{"compound": "C22H30O6S2", "space_group": "P-1", "method": "r2SCAN+rVV10 shifted to the HSE06 gap", "computed excess of the optical onset over the energy gap [eV]": 0.07, "photon energy at which the direct absorption coefficient reaches 10 μm⁻¹ [eV]": 2.78, "linear absorption coefficient (direct transitions, 589 nm) [per μm]": 0.00, "photovoltaic efficiency limit of a 0.5 μm film from direct optical transitions [%]": 4.7}